Calculated properties

| Compound | Space group | Case | Functional | Remark | Result |
|---|---|---|---|---|---|
| Ru₅Si₃ | Pbam, No. 55 | -0.8% (001) biaxial strain | GGA-PBEsol | - | mean atomic volume 12.6 Å3/atom |
| ordered Sn₀.₂₅Si₀.₇₅ | P4̄m2, No. 115 | +1.5% uniaxial deformation along [110] | revPBE | without LO-TO splitting | highest Γ-point phonon frequency 432 cm⁻¹ |